Calculated properties

At the HISS level, Ni4NbWAl6 (C2/m) shows a theoretical electronic band gap of 0.00 eV.